Computed values

Q: What does mTASK give for Ca4AsTe2Cl (I4/mmm, No. 139) (remark: doubtful)?
A: The mean electron mass is 0.39 electron masses.

Task: estimate the PBEsol+D3(BJ) result for In3TeS2 (C2/m, No. 12).
Answer: mean electron mass 0.10 electron masses

Task: estimate the MS-PBEl result for CsCuS (Cmcm, No. 63).
Answer: mean electron mass 0.57 electron masses

Task: estimate the PBEsol result for ScGa4AlSb6 (P3m1) (remark: doubtful).
Answer: mean electron mass 0.28 electron masses

Q: What does PBEsol give for Sc6YInO12 (R-3, No. 148)?
A: The mean electron mass is 2.18 electron masses.

Q: What does N12 give for CsK2Br3 (P-3m1)?
A: The mean electron mass is 0.39 electron masses.

Task: estimate the r²SCAN result for In4Ga2P3As3 (Pmm2).
Answer: mean electron mass 0.05 electron masses

Task: estimate the r²SCAN result for MgAg2SiS4 (I-4, No. 82).
Answer: mean electron mass 0.25 electron masses